DFT results

formula, case, theory, remark, result
amorphous SiO₂ with an areal OH density of 4.1 groups/nm², "reaction O-H* + (O)2InMe* → (O)3In* + CH4 (later ligand exchange; following O-H* + InMe3 → O-InMe2* + CH4 and then O-H* + O-InMe2* → (O)2InMe* + CH4; the grafted In is bonded to two O of the surface), 1.45 nm² cell", RPBE//r²SCAN+rVV10, r2SCAN+rVV10 missed its lab check on barriers; may be largely strain; one patch of a glass that a learned potential made, "activation barrier (from the start of the path) 1.48 eV; overall barrier (largest rise from any state to a later one, desorption included) 1.72 eV"
"Si(110), with one H on each top Si atom", "etch step (*Si)(*SiH)2SiF + HCl(g) → (*SiH)2SiClF + *SiH (HCl breaking the Si-Si back bond), 1.25 nm² cell", rev-vdW-DF2//r²SCAN+rVV10, r2SCAN+rVV10 missed its lab check on barriers, activation barrier (from the adsorbed state) 1.96 eV; transition-state energy (relative to the separated reactants) 1.74 eV; reverse barrier 2.32 eV